First-principles data

At the DFT-PBEsol level, Fe in Im-3m (in shear on (112) along [11-1], other stresses relaxed) (remark: past the first instability in PBEsol) shows a μ_tot per 1-atom cell (shear strain γ = 24.5%) of 2.2 μB, a μ_tot per 1-atom cell (shear strain γ = 28%) of 2.2 μB, a μ_tot per 1-atom cell (shear strain γ = 31.5%) of 2.2 μB, a μ_tot per 1-atom cell (shear strain γ = 35%) of 2.18 μB and a μ_tot per 1-atom cell (shear strain γ = 38.5%) of 2.13 μB.